DFT results

Measurements on Sc2Se3 (Fddd) find a band gap of 2.13 eV. According to GW (G0W0 from r²SCAN), Sc2Se3 (scandium(III) selenide) (space group No. 15) has a calculated E_gap of 1.79 eV.
According to HSE06, MoSi3W2Zr3 (space group No. 38) has a calculated E_gap of 0.00 eV.
According to PBEsol+DMFT, Al3Mg2Rh (space group No. 166) has a calculated E_gap of 0.00 eV.
According to HSE06, SSe2Y2 (space group No. 2) has a calculated E_gap of 2.14 eV.
According to r²SCAN+SOC, As3PdZr2 (space group No. 115) has a calculated E_gap of 0.00 eV.
According to HISS, ordered AgBSe0.5Te1.5 (space group No. 5) has a calculated E_gap of 2.07 eV.
At the HSE06 level, F5Fr2NbO (space group No. 107) (-1.5% [100] uniaxial strain) shows a calculated E_gap of 6.29 eV.
At the LAK level, AlPd2Zn (space group No. 123) shows a calculated E_gap of 0.00 eV.